DFT results

crystal, space group, system, theory, phonon frequency at which cumulative κ_lat reaches 50% of the total [cm-1], phonon frequency at which cumulative κ_lat reaches 90% of the total [cm-1]
MgCN₂ (magnesium carbodiimide), "R3̄m, No. 166", at 600 K, r2SCAN, 169, 301